{"compound": "Ni2CuO4", "space_group": "Fd-3m", "method": "r²SCAN", "calculated full band gap of the gapped spin channel [eV]": 1.69}